{"formula": "BiNaCl4", "case": "2D slab", "xc": "r²SCAN", "hole mass (harmonic mean over directions) [m_e]": 2.309}